Computed values

GaSb, film, in (110) orientation,, roughly 11 angstroms thick / PBE0@PBE / computed electronic band gap: 1.64 eV
ZrTi3N4 [C2/m] / DFT-PBE / average DOS within approximately ±0.2 eV of the Fermi level: 0.421 states/eV per atom
tetragonal RuNiAgAl2 [I4mm], In dopant on an Ag site, 1/5 substitution / PET-OMat-S (machine-learned potential) / energy of substitution: -0.22 eV
ZrSnS2Se2 [Pm] / DFT-HSE06 / computed electronic band gap: 0.26 eV
L11 NiCu(10-10) surface, 3.6 Å thin film / DFT-PBEsol / average nearest-neighbor distance: 2.382 Å / height difference between the highest and lowest nuclei in the film: 2.518 Å / smallest interatomic separation: 2.318 Å
Bi2Sb2S3Te3, two-dimensional (2D) nanosheet / HSE03 / computed max. energy gap near E_F: 1.241 eV / computed electronic gap between occupied and empty levels: 1.241 eV
trigonal AgAu3 [P-3m1] / DFT-PBEsol / formation energy per atom: -0.02 eV per atom
cubic SiGe7 [P-43m] / DFT-PBE / aggregate shear-wave velocity V_S: 3.156 km/s / Debye temperature from elastic constants: 361.9 K